Computed values

At the PET-OMAD-S (machine-learned potential) level, the (11-20) surface of SnPbGe2 [R3m] (4.5 Å film) shows a surface energy per unit area of 0.60 J/m^2.
According to PET-OMAD-S (machine-learned potential), NaAg2SbS4 [No. 121] has a bulk modulus B of 39 GPa.